F/a-SiO2 at 4.1 F atoms nm⁻², N atom (bonded to H and 2 C; donating an H bond to F) of intact adsorbed imidazole, surface concentration Γ = 0.69 nm⁻² by PBEsol ΔSCF on r2SCAN+rVV10 geometries (remark: its lab check passed, but had no case like this; one small patch, and a learned potential made the glass; the surface is metastable, as it has a lower form) => E_B(N 1s) (adsorbate-free surface E_vac = 0, calibrated to one experimental line) 407.76 eV
(2×1)-reconstructed Si(100) carrying one H on every dimer atom, etch step (*Ge)(*Si)(*SiH)SiH + H(g) → (*Ge)(*Si)SiH2 + *SiH• (H• breaking the Si-Si dimer bond; Ge in place of one of the site's Si neighbours), 1.18 nm^2 surface supercell by r2SCAN+rVV10 (remark: this method missed its lab check on barriers; no saddle was found; semilocal DFT tends to lower or remove radicals' barriers) => energy barrier from the start of the reaction path 0.00 eV
H2 on the bare p(2×2)-reconstructed Ge(100) surface with buckled dimers, adsorbed without dissociation, 0.78/nm² by HSE06-D3//r2SCAN+rVV10 (remark: the same calculation in r2SCAN+rVV10 missed its lab check) => electronic adsorption energy ΔE_ads, exothermic negative -0.10 eV
monoclinic hafnium oxide (space group P21/c), complex formed by Ca at the Hf position and Si at the Hf position (Ca_Hf–Si_Hf), charge -2, C1 symmetry, local vibrational mode: the 2nd highest of 2 by DFT (r2SCAN) (remark: its lab check passed, but had no case like this; the structure may be metastable in r2SCAN) => isotopic shift Δν in the harmonic approximation (³⁰Si relative to ²⁸Si at the Si atom of the defect) -6.2 cm⁻¹